DFT results

Calculations on HgMg2S3 in P3m1, no. 156 with PBEsol yield an enthalpy of formation of -0.99 eV/atom. With LDA, we obtain for half-Heusler LuAuSn an enthalpy of formation of -0.89 eV/atom. Calculations on KSnP in P63/mmc, no. 194 with PBEsol+D3 yield an enthalpy of formation of -0.10 eV/atom. Calculations on TiMoN in I-4m2, no. 119 with r2SCAN+SOC (remark: doubtful: it includes the strain energy of another functional's geometry) yield an enthalpy of formation of -0.90 eV/atom. With PBEsol, we obtain for ZrNbN2 in P-6m2, no. 187 an enthalpy of formation of -1.58 eV/atom. Calculations on TaRuRhTi in P4mm, no. 99 with SCAN (remark: doubtful: it includes the strain energy of another functional's geometry) yield an enthalpy of formation of -0.65 eV/atom. With rev-vdW-DF2, we obtain for δ-TiH2 in Fm-3m, no. 225 an enthalpy of formation of -0.52 eV/atom. In experiments on TiH2 (Fm-3m), the formation enthalpy is -144 kJ/mol (cubic, 298 K). Calculations on HfSiC2 in P-4m2 with PBE yield an enthalpy of formation of 0.02 eV/atom.